Computed values

With rev-vdW-DF2//r²SCAN+rVV10, we obtain for the originally bare (1-102) face of alpha-Al₂O₃ with 6.6 oxygen atoms removed per square nanometer and 2 F put in place of each (1.22 nm² cell) (remark: a rebuilt layer, which a real surface needn't reach) a shift of the vacuum level from the unmodified surface (against the potential deep in the slab) of 2.29 eV.